Simulation summary

Crystal & Space group & Theory & Density [g cm⁻³] \\
\hline
chromium vanadium oxide CrVO₃ & R-3, rhombohedral & r²SCAN & 5.12 \\